DFT-r2SCAN predicts that Cs2HgSiSe4 (space group I-4) has a heat of formation of -0.9 eV/atom.
DFT-PBEsol gives Co₂KAs₂ (space group I4/mmm, No. 139) a heat of formation of -0.4 eV/atom.
PET-OMAD-S (machine-learned potential) gives HfNb2Mo (space group P4/mmm) a heat of formation of 0.0 eV/atom.
MACE-MPA-0 (machine-learned potential) predicts that ZnMg₄O₅ (space group R3̄m, No. 166) has a heat of formation of -2.6 eV/atom.
MACE-MPA-0 (machine-learned potential) predicts that Al₆InP₇ (space group Imm2, No. 44) has a heat of formation of -0.6 eV/atom.
vdW-DF3-opt1 gives AuPt₄ (space group C2/m, No. 12) a heat of formation of 0.0 eV/atom.
r2SCAN+D3(BJ)-ATM gives SnZnCu₂SeSTe₂ (space group Cm, No. 8) a heat of formation of -0.4 eV/atom.
DFT-PBEsol predicts that In₂Ag₃Au (space group Amm2, No. 38) has a heat of formation of -0.1 eV/atom.
DFT-r2SCAN predicts that Na7TaO6 (space group R3) has a heat of formation of -1.9 eV/atom.
rVV10 gives Ga₄Au₃Ag₃Ca₂ (space group Imm2, No. 44) (remark: doubtful: it includes the strain energy of another functional's geometry) a heat of formation of -0.3 eV/atom.
BEEF-vdW predicts that magnesium tetraphosphide (MgP₄) (space group P2₁/c, No. 14) has a heat of formation of -0.3 eV/atom.
DFT-PBEsol gives WCo2GeSi2 (space group P4mm) a heat of formation of -0.2 eV/atom.